DFT results

When an As atom (bonded to 3 H, and to Ta of the surface) of intact adsorbed AsH3 on distorted, bare (100) slab of cubic TaN (coverage = 0.65/nm2) is calculated with r2SCAN+rVV10 (remark: the thin slab distorts; the surface is metastable, as it has a lower form; at best metastable, as a reacted form is lower), the internuclear distance of the arsenic-hydrogen bond is 1.51 Å, the adsorbate–surface As–Ta bond length is 2.71 Å and the height relative to the topmost heavy atom of the surface before adsorption is 2.1 Å.